Simulation summary

Task: estimate the DFT-r2SCAN result for Si diffusion along the Rh(111)/Ti-terminated TiN(111) coincidence interface (near-coincidence 16:13 cell, rotated through 13.9°, TiN layer under -0.4% and -0.4% in-plane strain) (remark: this method missed its lab check; an idealized interface).
Answer: activation energy including any defect formation (along [-101]) 2.54 eV, activation energy including any defect formation (along [1-21]) 2.54 eV, activation energy in the easiest direction minus the bulk's -0.31 eV and activation energy in the easiest direction minus the bulk's, plus the segregation energy -0.28 eV

Q: What does DFT-r2SCAN give for Cl diffusion in fcc Ir (bulk) (remark: this method missed its lab check)?
A: The activation energy including any defect formation is 3.19 eV.

Q: What does DFT-PBEsol give for grain boundary diffusion of Si along the Σ5 (210)[001] symmetric tilt grain boundary in fcc Rh (remark: the same calculation in r2SCAN missed its lab check)?
A: The activation energy including any defect formation (along [001]) is 1.59 eV, the activation energy including any defect formation (along [1-20]) is 2.51 eV, the activation energy in the easiest direction minus the bulk's is -1.65 eV and the activation energy in the easiest direction minus the bulk's, plus the segregation energy is -2.60 eV.

Task: estimate the RPBE result for Ag diffusion along the Ir(111)/Ti-terminated TiN(111) coincidence interface (near-coincidence 16:13 cell, rotated through 13.9°, TiN layer under 0.8% and 0.8% in-plane strain) (remark: the same calculation in r2SCAN missed its lab check; an idealized interface; metastable, as the host can rebuild around the defect).
Answer: activation energy including any defect formation (along [-101]) 3.42 eV, activation energy including any defect formation (along [1-21]) 3.42 eV, activation energy in the easiest direction minus the bulk's -0.36 eV and activation energy in the easiest direction minus the bulk's, plus the segregation energy -0.74 eV